DFT results

formula  symmetry  case  method  remark  result
monoclinic HfO2  P21/c  In_Hf, total magnetic moment 2 μB for q = +1 and 1 μB for q = 0  HISS  the same atoms are lower as another defect  ΔQ (+1/0) 3.45 amu^½ Å; largest atomic displacement between the +1 and 0 charge states 0.18 Å
4H-SiC  P63mc  Ga on Si's site, on the hexagonal site of Si, net spin 1 μB at charge 0 and 0 μB at charge -1  HISS  -  ΔQ (0/-1) 1.19 amu^½ Å; largest atomic displacement between the 0 and -1 charge states 0.11 Å
beta-Si3N4  -  Bi_Si, total magnetic moment 0 μB for q = +1 and 1 μB for q = 0  DFT-r2SCAN  one charge is never the lowest (negative U)  ΔQ (+1/0) 1.18 amu^½ Å; largest atomic displacement between the +1 and 0 charge states 0.12 Å
alpha-quartz SiO2  P3221  C on O's site next to interstitial H, net spin 1 μB at charge 0 and 0 μB at charge -1  DFT-r2SCAN  -  ΔQ (0/-1) 1.66 amu^½ Å; largest atomic displacement between the 0 and -1 charge states 0.14 Å
zinc-blende Si0.5Ge0.5  F-43m  Pt_Si, alloy with ordered site occupancy, spin-only moment 2 μ_B at charge state 0, 1 μ_B at charge state -1  DFT-r2SCAN  the same atoms are lower as another defect; the spin is unsure  ΔQ (0/-1) 3.10 amu^½ Å; largest atomic displacement between the 0 and -1 charge states 0.14 Å
diamond cubic Si  Fd-3m  Cl on Si's site, net spin 1 μB at charge +2 and 0 μB at charge +1  HISS  the spin is unsure; may be a broken-symmetry spin state  ΔQ (+2/+1) 2.48 amu^½ Å; largest atomic displacement between the +2 and +1 charge states 0.36 Å
interstitial H near the a-Al2O3/a-In3GaZn2O8 interface  -  amorphous Al2O3 layer, 5.8 Å away from interface 1, bonded to 1 oxygen when the charge is +1 and to 2 aluminum when it is -1  DFT-HSE06  one site in one model; one charge is only metastable; its depth differs with its charge; this method missed its lab check; includes rebonding  ΔQ (+1/0) 6.7 amu^½ Å
ZnGaInO4  P2/m  F_i-H_i associate, no cation disorder, net spin moment per supercell 2 μB in charge state +2 and 1 μB in charge state +1  DFT-HSE06  the same atoms are lower as another defect  ΔQ (+2/+1) 3.22 amu^½ Å; largest atomic displacement between the +2 and +1 charge states 0.22 Å
zircon-type HfSiO4  -  v_Si, total spin moment of 1 μB in the -1 charge state and 2 μB in the -2 charge state, with a metastable structure in the -1 charge state  DFT-HSE06  may be a broken-symmetry spin state; one charge is never the lowest (negative U); the spin is unsure  ΔQ (-1/-2) 3.98 amu^½ Å; largest atomic displacement between the -1 and -2 charge states 0.20 Å
bixbyite In2O3  Ia-3  Li on In's site, on the In site with 6 O neighbours at a mean 2.19 Å, net spin 1 μB at charge +1 and 0 μB at charge 0  DD-r²SCAN  the same atoms are lower as another defect  ΔQ (+1/0) 3.28 amu^½ Å; largest atomic displacement between the +1 and 0 charge states 0.36 Å
alpha-GaN  -  Rh_Ga, total magnetic moment 0 μB for q = +2 and 1 μB for q = +1  DFT-r2SCAN  -  ΔQ (+2/+1) 1.49 amu^½ Å; largest atomic displacement between the +2 and +1 charge states 0.13 Å
beta-Ga2O3  C2/m  vacancy of O next to a vacancy of O, on the O site with 3 Ga neighbours at a mean 1.91 Å and the O site with 3 Ga neighbours at a mean 1.87 Å, net spin 1 μB at charge +1 and 0 μB at charge 0, in a metastable form at charge 0  DD-r²SCAN  one charge is never the lowest (negative U)  ΔQ (+1/0) 6.36 amu^½ Å; largest atomic displacement between the +1 and 0 charge states 0.69 Å
baddeleyite (ZrO2)  -  S_O, O site, CN = 3 (Zr), d_avg = 2.09 Å, M = 1 μB (q = +5), 0 μB (q = +4), metastable at q = +4  HISS  it has rearranged away from the named sites; one charge is never the lowest (negative U); an unsure charge correction  ΔQ (+5/+4) 2.38 amu^½ Å; largest atomic displacement between the +5 and +4 charge states 0.15 Å
interstitial hydrogen near the interface of SiO2 with Si0.5Ge0.5(001) pseudomorphically strained to Si  -  Si0.5Ge0.5 side of interface 1, 2.1 Å in, coordinated by 2 Si when charged +1 and by 1 Si when charged -1  DFT-HSE06  one site in one model; its depth differs with its charge; this method missed its lab check; includes rebonding  ΔQ (+1/-1) 16.4 amu^½ Å
zinc-blende InP  F-43m  Ga on P's site, net spin 2 μB at charge 0 and 1 μB at charge -1  DD-r²SCAN  the spin is unsure  ΔQ (0/-1) 3.10 amu^½ Å; largest atomic displacement between the 0 and -1 charge states 0.15 Å
nitrogen vacancy near the interface of silicon (001) with Si4O5N2  -  3.7 Å deep in the a-Si4O5N2 layer measured from interface 2, bonded to 3 Si  DFT-HSE06  one site in one model; one charge is only metastable; the defect moves or rebonds away from this site; this method missed its lab check; includes rebonding  ΔQ (+1/-1) 11.7 amu^½ Å